Simulation summary

When silver vanadium sulfide (AgVS₂) (space group P6₃/mmc, no. 194) is calculated with DFT (r2SCAN), the plasma energy is 0.35 eV, the rms Fermi velocity ⟨v_F²⟩^(1/2) is 1.78 ×10⁵ m/s, the ρλ is 904 ×10⁻¹⁶ Ω m², the lowest plasma frequency ωp is 0.33 eV, the ωp,max is 0.38 eV and the best-axis ρλ is 831 ×10⁻¹⁶ Ω m².
When strontium niobium oxide (Sr₂NbO₄) (space group I4/mmm, no. 139) is calculated with DFT (r2SCAN), the plasma energy is 2.95 eV, the rms Fermi velocity ⟨v_F²⟩^(1/2) is 4.60 ×10⁵ m/s, the ρλ is 28.3 ×10⁻¹⁶ Ω m², the lowest plasma frequency ωp is 0.30 eV, the ωp,max is 3.60 eV and the best-axis ρλ is 18.9 ×10⁻¹⁶ Ω m².
When Th2Ni2Te (space group C2/m) is calculated with DFT (r2SCAN), the plasma energy is 1.36 eV, the rms Fermi velocity ⟨v_F²⟩^(1/2) is 2.36 ×10⁵ m/s, the ρλ is 68.0 ×10⁻¹⁶ Ω m², the lowest plasma frequency ωp is 1.21 eV, the ωp,max is 1.55 eV and the best-axis ρλ is 58.6 ×10⁻¹⁶ Ω m².
When yttrium zirconium arsenide (YZr₂As₃) (space group Immm, no. 71) is calculated with DFT (r2SCAN), the plasma energy is 4.87 eV, the rms Fermi velocity ⟨v_F²⟩^(1/2) is 7.25 ×10⁵ m/s, the ρλ is 15.5 ×10⁻¹⁶ Ω m², the lowest plasma frequency ωp is 4.48 eV, the ωp,max is 5.18 eV and the best-axis ρλ is 13.7 ×10⁻¹⁶ Ω m².
We ran DFT (r2SCAN) on Ba3Ga5 (space group P63/mmc) and found that its plasma energy is 2.64 eV, its rms Fermi velocity ⟨v_F²⟩^(1/2) is 4.45 ×10⁵ m/s, its ρλ is 34.0 ×10⁻¹⁶ Ω m², its lowest plasma frequency ωp is 2.42 eV, its ωp,max is 3.03 eV and its best-axis ρλ is 23.9 ×10⁻¹⁶ Ω m².
When the Nb-Co-Ir-Ga compound NbCoIrGa (space group I-4m2, no. 119) is calculated with DFT (r2SCAN), the plasma energy is 2.35 eV, the rms Fermi velocity ⟨v_F²⟩^(1/2) is 3.61 ×10⁵ m/s, the ρλ is 36.8 ×10⁻¹⁶ Ω m², the lowest plasma frequency ωp is 1.62 eV, the ωp,max is 3.38 eV and the best-axis ρλ is 18.8 ×10⁻¹⁶ Ω m².
We ran DFT (r2SCAN) on the Y-Pt-Au-Ga compound Y₂PtAu₃Ga₄ (space group P-4m2, no. 115) and found that its plasma energy is 5.19 eV, its rms Fermi velocity ⟨v_F²⟩^(1/2) is 6.64 ×10⁵ m/s, its ρλ is 12.5 ×10⁻¹⁶ Ω m², its lowest plasma frequency ωp is 4.31 eV, its ωp,max is 5.58 eV and its best-axis ρλ is 10.8 ×10⁻¹⁶ Ω m².
When tantalum chromium boride (Ta₂CrB₆) (space group P6/mmm, no. 191) is calculated with DFT (r2SCAN), the plasma energy is 5.60 eV, the rms Fermi velocity ⟨v_F²⟩^(1/2) is 7.22 ×10⁵ m/s, the ρλ is 12.2 ×10⁻¹⁶ Ω m², the lowest plasma frequency ωp is 5.09 eV, the ωp,max is 5.83 eV and the best-axis ρλ is 11.4 ×10⁻¹⁶ Ω m².
When ordered Mg₀.₂Zn₀.₈Pt (space group P4/mmm, no. 123) is calculated with DFT (r2SCAN), the plasma energy is 6.81 eV, the rms Fermi velocity ⟨v_F²⟩^(1/2) is 11.2 ×10⁵ m/s, the ρλ is 12.7 ×10⁻¹⁶ Ω m², the lowest plasma frequency ωp is 6.67 eV, the ωp,max is 6.87 eV and the best-axis ρλ is 12.3 ×10⁻¹⁶ Ω m².
When the Mo-Pd-In compound MoPd₁₂In₃ (space group P4/mmm, no. 123) is calculated with DFT (r2SCAN), the plasma energy is 3.24 eV, the rms Fermi velocity ⟨v_F²⟩^(1/2) is 3.80 ×10⁵ m/s, the ρλ is 19.5 ×10⁻¹⁶ Ω m², the lowest plasma frequency ωp is 1.83 eV, the ωp,max is 3.76 eV and the best-axis ρλ is 14.8 ×10⁻¹⁶ Ω m².
When Hf2Ni6Ge (space group P-3m1) is calculated with DFT (r2SCAN), the plasma energy is 3.26 eV, the rms Fermi velocity ⟨v_F²⟩^(1/2) is 2.99 ×10⁵ m/s, the ρλ is 15.6 ×10⁻¹⁶ Ω m², the lowest plasma frequency ωp is 2.87 eV, the ωp,max is 3.93 eV and the best-axis ρλ is 13.5 ×10⁻¹⁶ Ω m².
We ran DFT (r2SCAN) on ordered LaIn₁.₅Ga₀.₅ (space group Fmmm, no. 69) and found that its plasma energy is 3.45 eV, its rms Fermi velocity ⟨v_F²⟩^(1/2) is 5.30 ×10⁵ m/s, its ρλ is 23.1 ×10⁻¹⁶ Ω m², its lowest plasma frequency ωp is 2.86 eV, its ωp,max is 3.82 eV and its best-axis ρλ is 19.2 ×10⁻¹⁶ Ω m².
When silver rhenium bromide (Ag₆ReBr₁₂) (space group R-3, no. 148) is calculated with r2SCAN+rVV10, the plasma energy is 0.80 eV, the rms Fermi velocity ⟨v_F²⟩^(1/2) is 1.38 ×10⁵ m/s, the ρλ is 114 ×10⁻¹⁶ Ω m², the lowest plasma frequency ωp is 0.51 eV, the ωp,max is 0.91 eV and the best-axis ρλ is 91.0 ×10⁻¹⁶ Ω m².
When nickel gallium telluride (Ni₅Ga₂Te₄) (space group P-3m1, no. 164) is calculated with r2SCAN+rVV10, the plasma energy is 4.41 eV, the rms Fermi velocity ⟨v_F²⟩^(1/2) is 5.17 ×10⁵ m/s, the ρλ is 13.5 ×10⁻¹⁶ Ω m², the lowest plasma frequency ωp is 2.81 eV, the ωp,max is 5.02 eV and the best-axis ρλ is 10.4 ×10⁻¹⁶ Ω m².
We ran DFT (r2SCAN) on Ti4AlC2 (space group Cmcm) and found that its plasma energy is 2.48 eV, its rms Fermi velocity ⟨v_F²⟩^(1/2) is 2.67 ×10⁵ m/s, its ρλ is 23.3 ×10⁻¹⁶ Ω m², its lowest plasma frequency ωp is 2.03 eV, its ωp,max is 2.86 eV and its best-axis ρλ is 18.7 ×10⁻¹⁶ Ω m².
We ran DFT (r2SCAN) on TiVCP (space group P-6m2, no. 187) and found that its plasma energy is 2.18 eV, its rms Fermi velocity ⟨v_F²⟩^(1/2) is 2.44 ×10⁵ m/s, its ρλ is 30.5 ×10⁻¹⁶ Ω m², its lowest plasma frequency ωp is 2.17 eV, its ωp,max is 2.18 eV and its best-axis ρλ is 28.6 ×10⁻¹⁶ Ω m².